First-principles data

Ge substituting for Al (next to 2 Ir and 6 Rh) in IrRh2Al3 (C2/m) (1 in 12) was studied in DFT-PBE (remark: doubtful: it includes the strain energy of another functional's geometry), where its ΔE_sub equals 2.15 eV.

Within DFT-PBE, the S_N defect in aluminum nitride (AlN) (1 of 24 replaced) (remark: doubtful) is found to have a ΔE_sub of 4.32 eV.

The Sb_Mg defect in ordered Mg₀.₅Zn₀.₅O (P4/mmm) (1 of 8 replaced) was studied in DFT (LDA) (remark: doubtful: it includes the strain energy of another functional's geometry), where its ΔE_sub equals 7.22 eV.

Within DFT (LDA), the As_S defect (next to 3 Zr) in ordered Zr₀.₅Ti₀.₅S₂ (P-3m1) (1 of 16 replaced) (remark: doubtful: it includes the strain energy of another functional's geometry) is found to have a ΔE_sub of 2.37 eV.

Within optB88-vdW, the S_As defect in ordered NbAs₀.₅P₀.₅ (Imm2) (1 of 9 replaced) (remark: doubtful: it includes the strain energy of another functional's geometry) is found to have a ΔE_sub of -1.27 eV.

The N_O defect (site 2 of 2) in ZnFe₂HfO₆ (R3) (1 of 24 replaced) was studied in RPBE (remark: doubtful: it includes the strain energy of another functional's geometry), where its ΔE_sub equals 3.70 eV.

Within MACE-MPA-0 (machine-learned potential), the Se_N defect (site 2 of 4) in GeSi₂N₄ (Cc) (1 of 16 replaced) is found to have a ΔE_sub of 3.47 eV.

Within PET-OMat-S+D3(BJ) (machine-learned potential), the Sn_As defect (site 1 of 2) in Al₃As₂Sb (P3m1) (1 of 8 replaced) is found to have a ΔE_sub of 1.83 eV.

Within DFT (LDA), the Se_S defect (site 3 of 4) in NbW₃S₈ (P-6m2) (1 of 24 replaced) (remark: doubtful: it includes the strain energy of another functional's geometry) is found to have a ΔE_sub of 0.84 eV.

Cu substituting for Ca in cotunnite-type CaH2 (Pnma) (1 in 8) was studied in DFT-PBEsol (remark: doubtful: it includes the strain energy of another functional's geometry), where its ΔE_sub equals 3.54 eV.

P substituting for C (site 1 of 2) in W2C (P-31m) (1 in 9) was studied in PET-OMat-S (machine-learned potential), where its ΔE_sub equals 2.26 eV.

Within DFT-r2SCAN, the Br_S defect in TiMoS₂Se₂ (P-6m2) (1 of 8 replaced) (remark: doubtful: it includes the strain energy of another functional's geometry) is found to have a ΔE_sub of -0.45 eV.